We ran PBEsol ΔSCF on r2SCAN+rVV10 geometries on a surface Ge atom (bonded to 3 Ge, and to Si of the adsorbate; 0.1 Å above the adsorbate-free surface's top heavy atom) beside the adsorbed product of the step Ge-H* + SiMe3(NMe2) → Ge-SiMe3* + HNMe2 on Ge(111), with one H on each top Ge atom (coverage 0.80 per nm²) (remark: its lab check passed, but had no case like this; a 3p hole stands in for the 3d one; the product may have lower forms) and found that its core-level Ge 3d5/2 binding energy (from the vacuum level of the adsorbate-free surface, calibrated to one measured line) is 33.73 eV and its core-level Ge 3d5/2 binding-energy shift (relative to the substrate's own line) is -0.09 eV.

When a neutral P atom on N's site in H-terminated GaN(0001)-(2×2) with N adatoms (1.05 nm² cell) is calculated with ωB97M-V//r2SCAN+rVV10 (remark: r2SCAN+rVV10 missed its lab check), the segregation energy from the sixth atomic layer to an adatom's place (negative if favourable) is -2.46 eV, the segregation energy from the sixth atomic layer to the second atomic layer (negative if favourable) is -3.31 eV and the segregation energy from the sixth atomic layer to the fourth atomic layer (negative if favourable) is -0.26 eV.

When an O atom (bonded to 3 Ga; 2.83 Å from the defect) at an O vacancy with one H 3.9 Å away (charge -1; as H on metal; the missing O was bonded to 1 In, 2 Ga and 1 Zn; the metals nearest to the vacant site are Zn at 1.5 Å, Ga at 1.8 Å, Ga at 2.1 Å, Zn at 2.6 Å and In at 3.6 Å) in amorphous InGaZnO_x (In/Ga/Zn molar ratio 2/3/1) is calculated with r2SCAN meta-GGA (remark: not checked against measurements; a learned potential made the glass; metals trap two of the electrons, and in HSE06 such forms are almost never as stable as charge +1; without the cell's charged background, about 0.2 eV higher per unit of positive charge; with the core hole its sign may differ), the initial-state O 1s binding-energy shift (relative to its element's mean in the defect-free film) is 0.49 eV and the initial-state O 1s binding-energy shift (relative to the same atom without the defect) is 0.28 eV.

We ran HSE06 on r2SCAN+rVV10 geometries on Hf0.5Zr0.5O2 (polar orthorhombic Pca2₁) doped with Cr on 12.5% of the cation sublattice and charge-balanced by vacancies on 3.12% of O sites (stress-free, one quasi-random Hf14Zr14Cr4O62 cell, lowest unconstrained path found for polarization reversal in 32 formula units) (remark: not checked against measurements; the path passes a structure below both polar states; may not be the barrier out of the starting state; the saddle is unconfirmed) and found that its switching barrier is 8.0 meV per formula unit.